{"compound": "β-Si3N4", "space_group": "P63/m", "system": "(0001) surface plane, 7.3 Å film", "method": "GGA-PBE", "ionization potential [eV]": 5.76}
{"compound": "SnSi7Ge3C5", "space_group": "Cm", "method": "MACE-MPA-0 (machine-learned potential)", "shear modulus (Hill average) [GPa]": 41.39, "Young's modulus (Hill average) [GPa]": 110.9, "highest zone-centre vibration of the computed cell [cm⁻¹]": 606.4, "Poisson's ratio (Hill average)": 0.340, "longitudinal speed of sound in a polycrystal [km/s]": 6.409, "transverse speed of sound in a polycrystal [km/s]": 3.156}
{"compound": "Al2PSb", "space_group": "P3m1", "system": "neutral aluminum vacancy defect (v_Al) (next to 1 P and 3 Sb), 36-atom cell", "method": "r²SCAN", "mean outward shift of the defect site's first shell of neighbours [Å]": -0.290, "largest shift of a host atom [Å]": 0.382}
{"compound": "Si2CGe", "space_group": "P63mc", "system": "(10-10) surface plane, 8.8 Å film", "method": "GGA-PBEsol", "density of states within about 0.2 eV of the Fermi level [states/eV per atom]": 0.365}
{"compound": "HfTaPtSe6", "system": "arsenic substituting for selenium (As_Se) (next to 1 Hf and 2 Ta) in a sheet, 1 in 18", "method": "DFT-LDA", "work function [eV]": 4.87}
{"compound": "K2HgO2", "space_group": "I4/mmm", "system": "(100) surface plane, 7.8 Å film", "method": "GGA-PBEsol", "electron affinity [eV]": 1.46}
{"compound": "Ga2AlAs3", "space_group": "Imm2", "system": "neutral aluminum antisite on the gallium site (Al_Ga), 30-atom cell, from the pure elements", "method": "revTPSS", "remark": "doubtful: it includes the strain energy of another functional's geometry", "formation energy [eV]": -0.29}
{"compound": "TiSnSe4", "space_group": "P-3m1", "system": "neutral titanium antisite on the tin site (Ti_Sn), 24-atom cell", "method": "PBE+D3(BJ)", "density of states within about 0.4 eV of the Fermi level [states/eV per atom]": 0.365}